First-principles data

According to PBEsol, a neutral Zr vacancy (V_Zr) in Zr₃Hf₂Sb₃ (P6₃/mcm, No. 193) (32-atom supercell, referenced to the pure elements) has a defect formation energy of 1.3 eV.
According to r2SCAN, a neutral Mg vacancy (V_Mg) in MgSb₄Te₇ (P3̄m1, No. 164) (48-atom supercell, referenced to the pure elements) (remark: doubtful: it includes the strain energy of another functional's geometry) has a defect formation energy of 2.2 eV.